BiGaAs2 (R3m), fixed BiSbAs2 cell | rev-vdW-DF2 | mean distance to the nearest neighbour: 2.639 Å | mean distance from the Ga site to its 3 nearest neighbours: 2.463 Å